First-principles data

## orthorhombic Sr₄RuGaO₈ [Cmmm, no. 65], Na substituting for Sr (Na_Sr) (site 2 of 2), 25% Na-doped
DFT (LDA) results
remark: not the ground state; doubtful: the moment doesn't fit the electron count, so bands are partly filled on this k-mesh
net spin magnetization integrated over the cell: 1.9 μB
largest on-site spin moment: 0.872 μB

## Sr2SnS3 [C2/c]
DFT-HSE06 results
median photon energy hν for optical transitions: 5.102 eV

## monoclinic ordered Cd₀.₅Hg₀.₅Te [Cm, no. 8]
DFT-HSE06 results
computed bandgap energy: 0.61 eV

## tetragonal BeHg₃Te₄ [I4̄2m, no. 121], Cd substituting for Hg (Cd_Hg) (site 2 of 2), 1-in-12 replacement
DFT-PBEsol results
substitution energy: -0.47 eV

## orthorhombic PdAl₃ [Pnma, no. 62], (100)-oriented surface, 16.8 Å thin film
DFT-r2SCAN results
avg. NN distance r_NN: 2.508 Å
z_max − z_min of the slab's atomic positions: 15.00 Å
minimum distance between any two atoms: 2.426 Å

## monoclinic CaAl₂O₄ [P2₁/m, no. 11], (010)-oriented surface, 9.4 Å thin film
HSEsol results
IP: 6.41 eV

## 1T-PtSe₂ [P3̄m1, no. 164]
HSE12s results
DOS near E_F (about ±0.4 eV): 0.146 states/eV per atom

## trigonal MgZn₅S₅Se [P3m1, no. 156], Te substituting for Se (Te_Se), 1-in-4 replacement
DFT-r2SCAN results
a-axis length: 3.888 Å
c-axis length: 19.07 Å
mean dopant-site bond length (CN = 4): 2.551 Å
change in average atomic volume: 1.093 %

## MgLaPtGe2 [I-4m2], neutral La vacancy, 25-atom cell, from the pure elements
DFT-HSE06 results
remark: doubtful: it includes the strain energy of another functional's geometry
ΔE_f: 4.80 eV

## orthorhombic Pt₅Cu₆Zn [Immm, no. 71], (001)-oriented surface, 11.4 Å thin film
vdW-DF3-opt2 results
remark: doubtful: it includes the strain energy of another functional's geometry
γ_surf: 2.05 J m-2

## cubic Fr₂PdBr₆ [Fm3̄m, no. 225], (111)-oriented surface, 12.4 Å thin film
DFT-HSE06 results
γ_surf: 0.06 J m-2

## tetragonal PdNiSn₄ [P4/mmm, no. 123], (101)-oriented surface, 3.7 Å thin film
DFT-HSE06 results
remark: doubtful
electron work function: 4.26 eV

## LiAgGa2S4 [I-4], neutral Ga vacancy (site 2 of 2), 32-atom cell, from the pure elements
DFT-PBEsol results
remark: doubtful
ΔE_f: 5.04 eV

## Sc2SbTe [R3m], neutral Sc-on-Te antisite, 28-atom cell, from the pure elements
DFT (LDA) results
remark: doubtful: it includes the strain energy of another functional's geometry
ΔE_f: 4.53 eV

## YAu₂In, (112̄0) thin film, thickness ≈ 9 Å, indices referred to the ordered cell, Pt substituted for the outermost Au
DFT-PBEsol results
electron work function: 3.98 eV

## trigonal ordered Ba₀.₅Ca₀.₅AuAs [P3̄m1, no. 164], (112̄0)-oriented surface, 6.7 Å thin film
DFT-r2SCAN results
remark: doubtful: it includes the strain energy of another functional's geometry
γ_surf: 0.82 J m-2

## GeSbSe3 [R-3]
HSE06+D3(BJ) results
electron band mass: 0.11 m_0

## LiNbO3-type ZnGeO₃, As substituting for Ge (As_Ge), 1-in-8 replacement
DFT-r2SCAN results
substitution energy: 3.02 eV

## tetragonal YTi₂Rh₂ [I4/mmm, no. 139], (100)-oriented surface, 6.3 Å thin film
DFT-HSE06 results
computed bandgap energy: 0.00 eV

## Pt7Ag6 [R-3m], (10-11) surface, 13.5 Å film
r2SCAN+SOC results
remark: doubtful: it includes the strain energy of another functional's geometry
γ_surf: 1.41 J m-2

## trigonal LaNiO₆I [P312, no. 149], (112̄0)-oriented surface, 7.8 Å thin film
DFT-PBEsol results
E_vac − E_CBM: 5.20 eV

## double perovskite Ba₂UZnO₆, neutral U vacancy (V_U), 40-site supercell
DFT-r2SCAN results
remark: doubtful: the moment doesn't fit the electron count, so bands are partly filled on this k-mesh
net spin magnetization integrated over the cell: 0.657 μB
largest on-site spin moment: 0.054 μB

## cubic MgIrCoAl [F4̄3m, no. 216], (110)-oriented surface, 8.4 Å thin film
DFT-PBEsol results
net magnetization: 0.19 μ_B/atom

## rhombohedral ordered Hf₀.₆Zr₀.₂Ti₀.₂N [R3m, no. 160]
DFT-r2SCAN results
a-axis length: 3.177 Å
c-axis length: 38.80 Å

## hexagonal CaLaPt₄Sn₂ [P6̄m2, no. 187], Cd substituting for Sn (Cd_Sn), 1-in-8 replacement
DFT-HSE06 results
remark: doubtful: it includes the strain energy of another functional's geometry
substitution energy: 0.70 eV

## rhombohedral MgSc₂Hf [R3̄m, no. 166], neutral Hf vacancy (V_Hf), 36-atom supercell, referenced to the pure elements
DFT-PBEsol results
remark: doubtful: it relaxed to a cell whose proportions differ from the given one's by over 8%
ΔE_f: 2.18 eV

## tetragonal Sr₄PbSe₅ [I4/m, no. 87], (100)-oriented surface, 4.9 Å thin film
DFT-PBEsol results
γ_surf: 0.55 J m-2

## hexagonal Ta₃V₂N₅ [P6̄m2, no. 187], neutral N vacancy (Vac_N) (site 3 of 3), 40-site supercell
DFT-r2SCAN results
mean radial displacement of the defect's first coordination shell (positive outward): 0.011 Å
largest host-atom relaxation distance: 0.023 Å

## tetragonal Ag₂ZnSiO₄ [I4̄, no. 82]
MACE-MPA-0+D3(BJ) (machine-learned potential) results
softest optical mode frequency at q = 0 (negative if unstable): 35.01 1/cm

## Cs2CaClI3 [Immm]
DFT-PBEsol results
G_Hill: 5.78 GPa
Hill-averaged Young's modulus: 15.30 GPa
ν_H: 0.325
longitudinal sound velocity v_l (polycrystalline): 2.400 km s⁻¹
shear sound speed (polycrystalline): 1.224 km s⁻¹

## monoclinic La₂HFCl₄ [C2/m, no. 12]
r2SCAN+D3(BJ) results
volume per atom: 23.5 Å3/atom

## orthorhombic HfCoGe [Pnma, no. 62], (001)-oriented surface, 14.2 Å thin film
vdW-DF-C09 results
remark: doubtful: it includes the strain energy of another functional's geometry
γ_surf: 2.95 J m-2